Computed values

crystal	space group	system	functional	vacuum work function [eV]
HfMoN$_{2}$	Pnma	(100) surface, 10.9 Å thick layer	HSE12s	4.48
In2CoNiSb2	R3m	(11-20) surface, 6.5 Å film	r2SCAN	4.54